First-principles data

Compound	Space group	Case	Theory	Result
cubic TiScO3	Pm-3m	-	PET-OMat-S (machine-learned potential)	shear modulus (Hill average) 54.14 GPa; Young's modulus (Hill average) 148.5 GPa; elastic constant C11 351.5 GPa; elastic constant C12 112.3 GPa; elastic constant C44 29.78 GPa; Poisson's ratio (Hill average) 0.371
tetragonal YNi2P2	P4/nmm	-	DFT-r2SCAN	volume 14.2 Å³/atom
monoclinic Ga2Sn4BiAs	C2	-	DFT-HSE06	density of states within about 0.4 eV of the Fermi level 0.057 states/eV per atom
cubic ScCu7O12	Im-3	-1.5% (110) biaxial strain	optPBE-vdW	density of states within about 0.4 eV of the Fermi level 0.404 states/eV per atom